crystal & space group & method & formation energy [eV/atom] \\
\hline
Fr$_5$HF$_4$ & I4/m & r2SCAN+rVV10 & -2.31 \\